With HSE06, we obtain for interstitial O near the interface of Al2O3 on GaN(0001) (3.2 Å into the GaN from interface 1, the Ga face, (0001), of GaN against Al2O3, bonded to 4 Ga at charge +2, bonded to 2 Ga + 1 N at charge 0) (remark: one site in one model; a metastable level; includes a wider rearrangement of the stack; the defect moves or rebonds away from this site; this method missed its lab check) a transition level above valence band of GaN (+2/+1) of 1.29 eV, a transition level below conduction band of GaN (+2/+1) of 1.92 eV, a transition level above valence band of amorphous Al2O3 (+2/+1) of 1.69 eV, a transition level below conduction band of amorphous Al2O3 (+2/+1) of 3.75 eV, a transition level above valence band of GaN (+1/0) of 1.09 eV and a transition level below conduction band of GaN (+1/0) of 2.13 eV.